Calculated properties

## Y2TeSe2 (Immm), interstitial H, in the growth that favours it most
r²SCAN+rVV10 with HSE06 band edges results
formation energy with Fermi level at valence band top (charge +1): 0.28 eV
formation energy with Fermi level at valence band top (charge 0): 2.25 eV
formation energy with Fermi level at valence band top (charge -1): 3.08 eV

## Nb2NiRuSn2 (I-42d, #122), Nb vacancy
r²SCAN with HSE06 band edges results
unpaired electrons (charge 0): 1
unpaired electrons (charge -2): 1

## Ruddlesden-Popper Ba2ZrO4 (I4/mmm), O vacancy, site 4e at 0 0 0.16, in the growth that favours it most
r²SCAN with HSE06 band edges results
remark: further charges may be stable
formation energy with Fermi level at valence band top (charge +2): -6.18 eV
formation energy with Fermi level at valence band top (charge +1): -3.23 eV
formation energy with Fermi level at valence band top (charge 0): 0.95 eV

## ZrFe4Al8 (I4/mmm), (110) surface, ending in 2 Fe over 2 Al
r2SCAN results
work function: 4.1 eV

## TaxZr1−xIr3 (x = 0.5) (Pm-3m, #221), random alloy
r2SCAN results
energy of formation: -0.8 eV per atom

## Mg2O3Zn (Cmc2_1, #36), Mg vacancy
HSE06 results
transition level above valence band (-1/-2): 2.12 eV
transition level below conduction band (-1/-2): 2.18 eV

## InSbS3 (Pnma), neutral S vacancy, site 4c at 0.31 0.25 0.21, S-rich
r²SCAN+rVV10 results
defect formation energy: 2.1 eV

## CaCdSn2Se4 (P2/m), La on Ca's site
r²SCAN+rVV10 with HSE06 band edges results
transition level above valence band (+1/0): 0.27 eV
transition level below conduction band (+1/0): 0.00 eV

## Mo2N7Sr5 (P-1, #2)
r2SCAN results
nearest neighbours (Mo–N): 1.82 Å
nearest neighbours (Sr–N): 2.55 Å

## ordered Cd0.25Zn0.75S (P-43m, #215), Zn vacancy, in the growth that favours it most
r²SCAN with HSE06 band edges results
formation energy with Fermi level in mid gap: 1.50 eV

## monoclinic cesium hydrogen sulfate (010) surface, H termination above half a plane of O, O and CsS, from the bulk band edges
r2SCAN results
ionization potential: 6.5 eV

## AgPtGaO4 (Imma), (001) surface, ending in half a plane of Ga over 2 O, from the bulk band edges
HSE06 results
electron affinity: 3.2 eV

## Fe3Ge4 (C2/m), (20-1) surface, ending in Ge over Ge and Fe
r2SCAN results
outer atoms move out from slab middle (Ge): -0.41 Å

## BaLa2O4 (Pnma, #62), native O interstitial, in the growth that favours it most
r²SCAN with HSE06 band edges results
remark: further charges may be stable
formation energy with Fermi level at valence band top (charge 0): 1.14 eV
formation energy with Fermi level at valence band top (charge -1): 3.22 eV
formation energy with Fermi level at valence band top (charge -2): 5.25 eV

## BiFeO4 (I41md), (101) surface, ending in Bi over O and Fe
r2SCAN results
work function: 4.0 eV

## hexagonal GaInO3, Mg dopant on a Ga site
r²SCAN with HSE06 band edges results
transition level above valence band (0/-1): 1.26 eV
transition level below conduction band (0/-1): 2.02 eV

## Si3N4 (P63/m), O migration by the interstitial mechanism, β-phase, charge -2
r2SCAN results
migration barrier (along [0 0 1]): 0.56 eV
upper bound on the migration barrier (in all three dimensions): 2.56 eV

## Sr8Rh5 (Pm-3m), (110) surface, ending in Sr (out of Sr4Rh2) over Sr4Rh3
r2SCAN results
work function: 2.4 eV

## Mg2P4SiSn (I-4, #82), self-trapped hole
r2SCAN results
remark: no self-trapped carrier was found
trapping energy: 0.00 eV

## Cd4BeTe5 (I-4), (132) surface, ending in Te over Cd4BeTe3, from the bulk band edges
r²SCAN+rVV10 results
electron affinity: 3.9 eV

## BN0.875P0.125 (P63/mmc), random alloy
r²SCAN+rVV10 results
remark: The cell didn't keep the structure that is given, since its atoms moved up to 1.7 Å from their sites, so its values are those of a distorted form
mean lengths of the given structures bonds (B–N): 1.45 Å
mean lengths of the given structures bonds (B–P): 1.88 Å

## CsCu5Se3 (001) surface (Pmma, #51), Cs termination above 2 Se, from the bulk band edges
r2SCAN results
remark: The ionisation energy lies outside the usual range, so it may be wrong
electron affinity: 1.1 eV

## BMn2O4 (12-1) surface (P2_1/c, #14), O termination above O, O and 2 O, from the bulk band edges
r²SCAN+U results
ionization potential: 5.3 eV

## Mo2Se3S (P3m1), neutral Mo vacancy, site 1b at 1/3 2/3 0.49, Mo-rich
r²SCAN+rVV10 results
unrelaxed formation energy: 6.29 eV
change of net moment: 4 μB